Simulation summary

Crystal	Space group	Case	Functional	Result
4Hb-Se$_2$Ta	-	Cu substitutional on Ta (site 2 of 2), sublattice concentration 1/12	r2SCAN+D3(BJ)	unit-cell edge length a 3.476 Å; unit cell dimension c 25.10 Å; average distance from the dopant site to its 6 nearest neighbors 2.642 Å; change in cell volume per atom 0.220 %
C$_2$Mg	P4$_2$/mnm	Au substitutional on Mg, 25% Au-doped	r²SCAN	unit-cell edge length a 3.820 Å; unit cell dimension c 5.476 Å; average distance from the dopant site to its 2 nearest neighbors 2.054 Å; change in cell volume per atom 4.519 %